Calculated properties

DD-r2SCAN predicts that Ga on Si's site next to Sc on Si's site in 4H-SiC (space group P63mc) (in its lowest form at each charge) (remark: the pair may not be bound; not checked against measurements) has a P_min (q = -2, E_F at VBM), lowest principal value of the elastic dipole tensor P_ij (P > 0 for expansion) of 19.7 eV, a P_2 (principal elastic dipole components ordered P_1 ≤ P_2 ≤ P_3, positive = expansive), q = -2, E_F = E_VBM of 21.5 eV and a maximum principal elastic dipole, charge -2, E_F − E_VBM = 0 (positive for expansion) of 23.4 eV.